First-principles data

Al4CoU in P-62m, #189 by r²SCAN → formation energy -0.4 eV per atom
Ir3Ni2Fe in C2/m, #12 by r²SCAN → formation energy -0.1 eV per atom
Cs2Hg3S4 in Ibam by r2SCAN+rVV10 → formation energy -0.8 eV per atom
SnNi2Sr in R-3m, #166 by r²SCAN → formation energy -0.3 eV per atom
RbLi2Br3 in Immm by r2SCAN+rVV10 → formation energy -1.8 eV per atom
Eu5Si3O12F in P-1, #2 by r²SCAN → formation energy -3.4 eV per atom
Ti2GaS4 in Fd-3m, #227 by r²SCAN → formation energy -1.3 eV per atom
Y4SiI5 in C2/m, #12 by r2SCAN+rVV10 → formation energy -1.4 eV per atom
C8H14O10S2 in P2_1, #4 by r2SCAN+rVV10 → formation energy -0.6 eV per atom
C12H18BrNO3 in P21 by r2SCAN+rVV10 → formation energy -0.3 eV per atom
CsNiFeF6 in Imma by r2SCAN+U → formation energy -2.7 eV per atom
Cs2CeBr2Cl4 in I4/mmm by r2SCAN+rVV10 → formation energy -2.3 eV per atom
Ti3AgC in Pm-3m by r²SCAN → formation energy -0.4 eV per atom
Al2AgLa in R-3m, #166 by r²SCAN → formation energy -0.4 eV per atom
Rh3RbCs2F12 in R-3m, #166 by r²SCAN → formation energy -2.3 eV per atom
C16H14AuI3N2S4 in P2_1/m, #11 by r2SCAN+rVV10 → formation energy 0.0 eV per atom
SnAuBa in Imm2, #44 by r²SCAN → formation energy -0.8 eV per atom
Ba8AsN2 in C2/m by r2SCAN+rVV10 → formation energy -0.6 eV per atom
Al2Ba3As4 in Pnma, #62 by r2SCAN+rVV10 → formation energy -1.2 eV per atom
CaLiCsCl4 in P2_1/m, #11 by r2SCAN+rVV10 → formation energy -2.5 eV per atom
CuSrOSe in P6_3mc, #186 by r²SCAN → formation energy -1.6 eV per atom
Sc2Au4Zn3 in C2/m by r²SCAN → formation energy -0.5 eV per atom
ScRh3Al2 in P-3m1 by r²SCAN → formation energy -1.2 eV per atom
Hf2NbIr in P4/mmm by r²SCAN → formation energy -0.5 eV per atom